Computed values

At the GGA-PBEsol level, Rb2TaNbO6 (#25) (at 20 gigapascals) shows an average volume per atom of 12.0 Å³ per atom.
At the PBE+U level, Ag4Cr2O5 (#70) shows an average volume per atom of 13.8 Å³ per atom.